First-principles data

brownmillerite-type Ca₂MnFeO₅ | r2SCAN+U+rVV10 | ρ 4.11 g/cm³ | energy relative to competing phases 9 meV per atom
HSiBO₃ [R3] | r²SCAN | ρ 0.87 g/cm³ | energy relative to competing phases 73 meV per atom | energy of cohesion 5.77 eV/atom
La₂O(CN₂)₂ [C2/c] | r²SCAN | ρ 4.96 g/cm³ | energy of cohesion 6.48 eV/atom
KCu3NiO6 [R-3m] | r²SCAN | ρ 3.66 g/cm³ | energy of cohesion 4.04 eV/atom | D(E_F) 0.54 per eV per atom
Cs₂NaLaAs₂ [P-4m2] | r²SCAN | ρ 4.32 g/cm³ | energy relative to competing phases -20 meV per atom | energy of cohesion 2.96 eV/atom
Ti₂SiP [P2₁/m] | r²SCAN | ρ 4.23 g/cm³ | energy relative to competing phases 135 meV per atom | energy of cohesion 5.28 eV/atom | D(E_F) 0.83 per eV per atom
A15 V₃Ir | PBE | ρ 10.48 g/cm³ | energy relative to competing phases -237 meV per atom | energy of cohesion 6.37 eV/atom | D(E_F) 0.58 per eV per atom
(C₄H₄N₂)(C₂Cl₂) [Pmmm] | r2SCAN+D4 | ρ 0.86 g/cm³